Formula & Symmetry & System & Theory & Remark & Result \\
\hline
elementary step CH3NCH2* → CH3NCH* + H* on the Ru/Si-terminated (110) surface of RuSi in the CsCl structure type & - & - & rev-vdW-DF2 & not checked against measurements & energy change of the surface reaction, each species adsorbed on its own 0.08 eV \\
free-standing ZrO2 slab (parent phase: monoclinic P21/c, orientation: (001), cation layers: 6) & - & 1 O replaced by NH on each surface per 27 Å² cell & one-shot HSE06 on r2SCAN+rVV10 orbitals and geometries & this method missed its lab check; sensitive to the arrangement of H; the k-mesh can miss a band edge & IE from the bulk valence band edge (two-face mean) 7.38 eV \\
alpha-Al2O3 & R-3c & vacancy of O next to a vacancy of O, charge -1, spin 1/2, about Ci symmetry, nucleus: O with 4 Al at 1.84 to 1.99 Å, 3.97 Å from the atom with the most spin, mean of 2 alike & r2SCAN on HSE06 geometries & - & electric quadrupole interaction constant eQV_zz/h of O-17 2.42 MHz; site spin magnetisation (Voronoi-cell integration) 0.024 electrons \\
gas-phase reaction InCp + H2O → In(OH) + CpH & - & - & PBE0-D3(BJ) & - & modulus of the imaginary harmonic frequency of the transition structure 883 cm^-1; O···H separation in the TS structure for the bond undergoing scission 1.362 Å; In···C separation in the TS structure for the bond undergoing scission 3.507 Å; C···H separation in the TS structure for the nascent bond 1.296 Å; In···O separation in the TS structure for the nascent bond 2.164 Å \\
CH3C(ads) → CH2C(ads) + H(ads) on Ni-terminated δ-Ni2Si(100) (axes b < a < c) & - & - & r2SCAN+rVV10//rev-vdW-DF2 & not checked against measurements & energy change of the surface reaction, each species adsorbed on its own 0.10 eV \\
otherwise H-covered Si(001)-2×1, with its top layer of Ge & - & band of the symmetric B-H stretch of BH2 bonded to two Ge (one mode per cell) at the reacting site after the step B2H6(g) → BH3* + BH3(g) (at the two atoms of one dimer (bare Ge and bare Ge)), supercell cross-section 2.4 nm² & rev-vdW-DF2 & the product may have lower forms & ⟨d⟩ of the stretching bonds 1.203 Å \\
amorphous 1:3:2 indium-gallium-zinc oxide & - & O atom (bonded to 1 Ga and 3 Zn; 2.90 Å from the defect) at interstitial H (charge +1; as a hydroxyl; nearest metals Zn at 2.4 Å, In at 2.4 Å, Zn at 2.5 Å, Zn at 2.7 Å and Zn at 2.7 Å) & LAK on r2SCAN geometries & such values missed their lab check; a learned potential made the glass & C_Q(¹⁷O) -2.96 MHz \\
carborundum & No. 216 & substitutional Hf solute on the Si site at a coherent (111) twin boundary, twinned by rotation, not reflection, net charge 0 & PBEsol on r2SCAN geometries & not checked against measurements & segregation energy at the site closest to the fault plane (negative = bound) 0.044 eV; E_seg at the most stable site near the fault, negative for binding -0.140 eV \\
16.7 cation% Sc-doped layered hexagonal AlN (buckling suppressed, dopants filling complete columns parallel to c) & - & fully relaxed Al40Sc8N48 supercell & r2SCAN+rVV10 & not checked against measurements & energy above the wurtzite phase 165.7 meV per formula unit \\
amorphous 5:1:6 indium-gallium-zinc oxide & - & In atom (with a share of the trapped electrons; neighbours O at 2.10, 2.10 and 2.13 Å; nearest metal Ga at 2.59 Å; 1.78 Å from the defect) at an O vacancy (charge 0; the missing O was bonded to 2 In and 1 Ga; nearest metals Ga at 1.5 Å, In at 1.8 Å, Zn at 3.2 Å, In at 3.3 Å and Zn at 3.4 Å) & r²SCAN & not checked against measurements; a learned potential made the glass; includes a lasting rearrangement of the glass; with the core hole its sign may differ & initial-state indium 1s core-electron binding energy minus its mean value in the film without defects -0.13 eV; initial-state chemical shift of the In 1s XPS binding energy from the same atom's defect-free value -0.10 eV \\
N on O's site in amorphous In-Ga-Zn oxide (In:Ga:Zn = 3:1:1) & - & at an O site originally bonded to Zn at 1.91 Å, In at 2.02 Å, In at 2.03 Å & HISS & a learned potential made the glass; not checked against measurements, and a related check on crystals missed; one site in one model & ΔE for filling V_O with ½N2 (q = 0 → -1, EF = E_CBM, negative if favorable) 0.74 eV \\
monoclinic gallium sesquioxide & - & carbon atom occupying an oxygen lattice site neighboring interstitial hydrogen, charge 0, spin 1/2, on the O site with 3 Ga at a mean 1.91 Å, about Cs symmetry, nucleus: O with 4 Ga at 1.87 to 2.09 Å, 2.87 Å from the atom with the most spin, mean of 2 alike & PBEsol on HSE06 geometries & this charge is never the stable one & isotropic part of the ¹⁷O hyperfine tensor -6.46 MHz; electron–nuclear dipolar coupling constant T for ¹⁷O (A∥ = A_iso + 2T) -5.56 MHz; electric quadrupole interaction constant eQV_zz/h of O-17 -2.50 MHz; site spin magnetisation (Voronoi-cell integration) 0.033 electrons \\
clean Mo(110) surface & - & MoO2Cl2 adsorbed on a full inhibitor layer of hexafluoroacetylacetone (enol) (bound by Hhfac → C5HO2F6* + ½ H2; 2.6 per nm²), less one molecule per cell,, 1.54 nm² supercell, gas pressure 10 Pa & transition-state theory on r2SCAN+rVV10 & not checked against measurements; with estimated vibrations & lg θeq for molecular adsorption at 400 °C, with no reactions considered 0.0 \\
the gas-phase reaction Ni(PF3)3 → Ni(PF3)2 + PF3 & - & - & r2SCAN-D4//PBE0-D3(BJ) & this method missed its lab check & bond dissociation enthalpy at 298 K 168.8 kJ mol⁻¹ \\
gas-phase dissociative ionization e⁻ + GeHMe2Cl → GeMe2Cl + H⁺ + 2 e⁻ & - & - & r2SCAN-D4//ωB97X-D3(BJ) & not checked against measurements & thermochemical threshold at 0 K 17.00 eV \\
third transition state in the aqueous cleavage of the Ge-O bond of GeCl3-OGeH3 (a cluster model of GeO2) by acid hydrolysis with H3O⁺ & - & 3 further explicit waters, etchant at 1 mol/L, associative path; at this point: H transfer & B3LYP-D4/C-PCM & - & r(Ge–O_leaving) 1.984 Å; unsigned wavenumber of the imaginary mode 340 cm^-1 \\